- intermetallic MoNbAl2 (space group P4/mmm): PET-OMAD-S (machine-learned potential) wavenumber of the lowest-lying optical phonon at the Brillouin zone centre (negative if imaginary) 192.0 cm-1
- AgPbBr3 (silver lead bromide) (space group Pm): MACE-MPA-0 (machine-learned potential) wavenumber of the lowest-lying optical phonon at the Brillouin zone centre (negative if imaginary) 10.33 cm-1
- BeZn3O4 (beryllium zinc oxide) (space group I-42m): r2SCAN+D3(BJ) wavenumber of the lowest-lying optical phonon at the Brillouin zone centre (negative if imaginary) 143.8 cm-1, mean clamped-ion dielectric constant 3.880, isotropically averaged refractive index n(λ → ∞) 1.970, optical birefringence (extraordinary minus ordinary) -0.001
- wolframite indium niobate, pressure: 8 GPa: DFT-HSE06 wavenumber of the lowest-lying optical phonon at the Brillouin zone centre (negative if imaginary) 125.9 cm-1
- Y2RuSi (space group Amm2): MACE-MPA-0 (machine-learned potential) wavenumber of the lowest-lying optical phonon at the Brillouin zone centre (negative if imaginary) 100.2 cm-1
- intermetallic Ta2PtAl3 (space group P3m1): SevenNet-0 (machine-learned potential) (remark: doubtful: it relaxed to a cell whose proportions differ from the given one's by over 8%) wavenumber of the lowest-lying optical phonon at the Brillouin zone centre (negative if imaginary) 31.28 cm-1
- Sr2LuWO6 (space group C2/m), +4.5% shear strain between [100] and [010]: PET-OMAD-S (machine-learned potential) wavenumber of the lowest-lying optical phonon at the Brillouin zone centre (negative if imaginary) 67.33 cm-1
- stannite CuZn2InS4 (space group I-42m), +1.6% [110] uniaxial strain: DFT-PBEsol wavenumber of the lowest-lying optical phonon at the Brillouin zone centre (negative if imaginary) 81.48 cm-1
- Ag2Pb2S3 (silver lead sulfide) (space group C2/m): DFT-PBEsol wavenumber of the lowest-lying optical phonon at the Brillouin zone centre (negative if imaginary) -32.16 cm-1
- ordered Cs1.5Rb0.5AuAs (space group Pm): DFT-r2SCAN wavenumber of the lowest-lying optical phonon at the Brillouin zone centre (negative if imaginary) 32.36 cm-1
- intermetallic IrNiCuAl3 (space group P4mm): MACE-MPA-0 (machine-learned potential) wavenumber of the lowest-lying optical phonon at the Brillouin zone centre (negative if imaginary) 94.63 cm-1
- Cd4SSeTe2 (space group P-42m), +6.75% shear strain between [001] and [100]: DFT-HSE06 wavenumber of the lowest-lying optical phonon at the Brillouin zone centre (negative if imaginary) 43.06 cm-1
- intermetallic AuPt2Zn (space group P4/mmm): DFT-HSE06 wavenumber of the lowest-lying optical phonon at the Brillouin zone centre (negative if imaginary) 87.88 cm-1
- intermetallic Ta5Hg (space group P4/mmm), at the lattice parameters of Zr5Hg: DFT-r2SCAN wavenumber of the lowest-lying optical phonon at the Brillouin zone centre (negative if imaginary) -31.58 cm-1
- Y2LuAlS6 (space group R3): MACE-MPA-0+D3(BJ) (machine-learned potential) wavenumber of the lowest-lying optical phonon at the Brillouin zone centre (negative if imaginary) 86.37 cm-1
- SiGe (space group P63mc): DFT-PBEsol wavenumber of the lowest-lying optical phonon at the Brillouin zone centre (negative if imaginary) 60.87 cm-1, κl,avg (300 K) 85.98 W/m·K, lattice contribution to the thermal conductivity normal to the c axis at 300 K 90.38 W/m·K, lattice thermal conductivity parallel to c (300 K) 77.19 W/m·K, mean phonon thermal conductivity κph at 300 K, excluding phonon-isotope scattering 112.2 W/m·K
- In2Y6Ga3Si (indium yttrium gallium silicide) (space group I4mm): DFT-PBEsol wavenumber of the lowest-lying optical phonon at the Brillouin zone centre (negative if imaginary) 62.86 cm-1
- intermetallic IrAgCu2Al4 (space group Cmm2): DFT-PBEsol wavenumber of the lowest-lying optical phonon at the Brillouin zone centre (negative if imaginary) 75.06 cm-1, λep 0.533, electron MFP at 300 K 5.810 nm
- MnGaGe (space group P4/nmm), -2.4% biaxial strain in the (100) plane: PET-OMat-S (machine-learned potential) wavenumber of the lowest-lying optical phonon at the Brillouin zone centre (negative if imaginary) 78.62 cm-1
- Ru6Ge2Si (space group P-6): MACE-MPA-0 (machine-learned potential) wavenumber of the lowest-lying optical phonon at the Brillouin zone centre (negative if imaginary) 66.49 cm-1
- Ba2Sn3O8 (space group C2/m): HISS wavenumber of the lowest-lying optical phonon at the Brillouin zone centre (negative if imaginary) 99.42 cm-1
- V2WSi6 (vanadium tungsten silicide) (space group C222): PET-OMat-S (machine-learned potential) wavenumber of the lowest-lying optical phonon at the Brillouin zone centre (negative if imaginary) 158.9 cm-1
- Sr3Ti2ZrO9 (strontium titanium zirconium oxide) (space group P-3m1): DFT-HSE06 wavenumber of the lowest-lying optical phonon at the Brillouin zone centre (negative if imaginary) 41.38 cm-1
- HgAlTeI (space group P3m1): DFT-r2SCAN wavenumber of the lowest-lying optical phonon at the Brillouin zone centre (negative if imaginary) 18.25 cm-1